compound	space group	theory	remark	magnetic moment [μB per atom]
tetragonal SrFe2As2	I4/mmm, tetragonal	r²SCANh	in its own antiferromagnetic order	0.00